Calculated properties

crystal	case	theory	remark	mean high-frequency relative permittivity
S-substituted tetragonal HfO2 (P42/nmc) with S on 1.56% of the anion sites	σ = 0, Hf32O63S supercell	PBEsol	not checked against measurements; the tetragonal cell is distorted, and is tetragonal only on average; the cell is held, and may deform if free	5.10
polar o-ZrO2 co-doped on the cation sublattice with Mg (6.25%) and Ta (12.5%)	zero external stress, random alloy modelled by one Zr26Ta4Mg2O64 SQS	HSE06	not checked against measurements	4.67
tetragonal (P42/nmc) Hf0.75Zr0.25O2 with Ge on 3.12% of the cation sites	stress-free, one quasi-random Hf23Zr8GeO64 cell	PBEsol	not checked against measurements	5.26
polar o-Hf0.5Zr0.5O2 co-doped on the cation sublattice with Y (9.38%) and V (9.38%)	zero external stress, random alloy modelled by one Hf13Zr13Y3V3O64 SQS	PBEsol	not checked against measurements; the polar phase is strongly distorted	5.51
polar o-HfO2 co-doped on the cation sublattice with Ca (3.12%) and W (3.12%)	zero external stress, random alloy modelled by one Hf30CaWO64 SQS	LDA	not checked against measurements	5.23
polar o-HfO2 co-doped on the cation sublattice with La (6.25%) and P (6.25%)	zero external stress, random alloy modelled by one Hf28La2P2O64 SQS	r2SCAN+rVV10	not checked against measurements; the polar phase is strongly distorted	4.55
monoclinic (P21/c) Hf0.5Zr0.5O2 with Mg on 3.12% of the cation sites and Ta on 6.25% of the cation sites	stress-free, one quasi-random Zr15Hf14Ta2MgO64 cell	LDA	not checked against measurements	5.17
Hf0.25Zr0.75O2:Si (Pca2₁, Si on 6.25% of cation sites)	zero external stress, random alloy modelled by one Zr23Hf7Si2O64 SQS	r2SCAN+rVV10	not checked against measurements; a more distorted form of the stress-free polar phase is lower	4.87
strontium and niobium co-doped tetragonal-phase HfO2 (P42/nmc), at 6.25% and 12.5% of cation sites, respectively	zero external stress, random alloy modelled by one Hf26Nb4Sr2O64 SQS	LDA	not checked against measurements; the tetragonal cell is distorted, and is tetragonal only on average	5.27
tetragonal (P42/nmc) phase of ZrO2 doped with Ca on 6.25% of cation sites, with 3.12% of the O sites vacant for charge compensation	εxx = εyy = 0% referred to the polar phase's (111) plane, this phase's own lowest-energy orientation, one SQS realization, Zr30Ca2O62	PBEsol	not checked against measurements	5.41
monoclinic (P21/c) ZrO2 with N on 1.56% of the anion sites and H on 1.56% of the anion sites	stress-free, Zr32O62NH cell	PBEsol	not checked against measurements	5.37
europium-doped HfO2, monoclinic P21/c polymorph, 18.8% cation-site substitution, 4.69% of O sites vacant as compensation	zero external stress, random alloy modelled by one Hf26Eu6O61 SQS	r2SCAN+rVV10	not checked against measurements	4.44
polar o-HfO2 co-doped on the cation sublattice with Si (3.12%) and Ce (3.12%)	zero external stress, random alloy modelled by one Hf30SiCeO64 SQS	LDA	not checked against measurements	5.21
polar o-HfO2 co-doped on the cation sublattice with La (6.25%) and W (3.12%)	zero external stress, random alloy modelled by one Hf29La2WO64 SQS	PBEsol	not checked against measurements	5.22
lanthanum and phosphorus co-doped tetragonal-phase HfO2 (P42/nmc), at 3.12% and 3.12% of cation sites, respectively	zero external stress, random alloy modelled by one Hf30LaPO64 SQS	PBEsol	not checked against measurements; the tetragonal cell is distorted, and is tetragonal only on average	5.07
monoclinic (P21/c) HfO2 with C on 1.56% of the anion sites and compensating vacancies on 1.56% of the O sites	stress-free, Hf32CO62 cell	PBEsol	not checked against measurements	5.07
polar orthorhombic Hf0.5Zr0.5O2 (space group Pca2_1) with 3.12% of the cations replaced by Ga and 1.56% of the anions replaced by F	zero external stress, random alloy modelled by one Zr16Hf15GaO63F SQS	LDA	not checked against measurements	5.28
polar o-HfO2 co-doped on the cation sublattice with Mg (6.25%) and W (6.25%)	zero external stress, random alloy modelled by one Hf28Mg2W2O64 SQS	PBEsol	not checked against measurements	5.24
Se-substituted tetragonal Hf0.5Zr0.5O2 (P42/nmc) with Se on 1.56% of the anion sites	zero external stress, random alloy modelled by one Hf16Zr16O63Se SQS	r2SCAN+rVV10	not checked against measurements; the tetragonal cell is distorted, and is tetragonal only on average	4.99
tetragonal (P42/nmc) phase of HfO2 doped with Nd on 6.25% of cation sites, with 1.56% of the O sites vacant for charge compensation	εxx = εyy = 0% referred to the polar phase's (001) plane, this phase's own lowest-energy orientation, one SQS realization, Hf30Nd2O63	LDA	not checked against measurements; the tetragonal cell is distorted, and is tetragonal only on average	5.14
monoclinic (P21/c) Hf0.5Zr0.5O2 with La on 6.25% of the cation sites and Cl on 3.12% of the anion sites	stress-free, one quasi-random Hf15Zr15La2O62Cl2 cell	LDA	not checked against measurements	5.22